Compound; System; Theory; Remark; Binding energy of occupied level 20 counted down from the HOMO, degenerate levels counted once [eV]
gaseous SnCl3(OtBu); name: (tert-butoxo)trichlorotin; G0W0@ωB97X-D3(BJ)//ωB97X-D3(BJ); not checked against measurements; 30.7